DFT results

formula; symmetry; method; remark; atomic volume [Å³/atom]
tetragonal ordered Ba0.5Sr0.5O; P4/mmm, #123; HSE; -; 19
monoclinic BaY2O3 (barium yttrium oxide); C2/m, #12; SevenNet-0 (machine-learned potential); -; 17
orthorhombic RbNbS3 (rubidium niobium sulfide); Amm2, #38; MACE-MPA-0+D3(BJ) (machine-learned potential); doubtful: it relaxed to a cell whose proportions differ from the given one's by over 8%; 25
tetragonal ordered W0.5Mo0.5Pt; I4/mmm, #139; PET-OMAD-S (machine-learned potential); -; 15